Calculated properties

| compound | symmetry | case | theory | result |
|---|---|---|---|---|
| α-quartz GeO2 | - | - | GGA-PBEsol | frequency of the lowest Γ-point optical mode (negative values denote imaginary frequencies) 114.1 cm^-1 |
| ordered AlP0.75Sb0.25 | Amm2 | - | r²SCAN | frequency of the lowest Γ-point optical mode (negative values denote imaginary frequencies) 69.41 cm^-1 |
| ScAgZnAl | F-43m | (001) biaxial strain, ε = +3% | HSE | frequency of the lowest Γ-point optical mode (negative values denote imaginary frequencies) 115.5 cm^-1 |
| RbAgF6 | R-3m | at 1.5 GPa | GGA-PBEsol | frequency of the lowest Γ-point optical mode (negative values denote imaginary frequencies) -50.77 cm^-1; mean high-frequency relative permittivity 2.876; directionally averaged long-wavelength refractive index 1.696 |
| vacancy-ordered double perovskite Cs2PtCl6 | - | at a pressure of 1 GPa | GGA-PBEsol | frequency of the lowest Γ-point optical mode (negative values denote imaginary frequencies) 55.46 cm^-1; Tr(κ_L)/3 at 300 K 0.857 W/(m K); direction-averaged lattice contribution to the thermal conductivity at 300 K with every element isotopically pure 0.861 W/(m K) |
| InGa3P3As | R3m | -1.5% equibiaxial strain in (0001), other strain components zero | HSE | frequency of the lowest Γ-point optical mode (negative values denote imaginary frequencies) 46.31 cm^-1 |
| CaIn2SnO6 | R3 | (10-10) biaxial strain, ε = +1.5% | r²SCAN | frequency of the lowest Γ-point optical mode (negative values denote imaginary frequencies) 131.8 cm^-1; mean high-frequency relative permittivity 4.090; directionally averaged long-wavelength refractive index 2.022 |
| Zr2SnAsTe2 | P-4m2 | - | r2SCAN+D3(BJ) | frequency of the lowest Γ-point optical mode (negative values denote imaginary frequencies) 78.64 cm^-1 |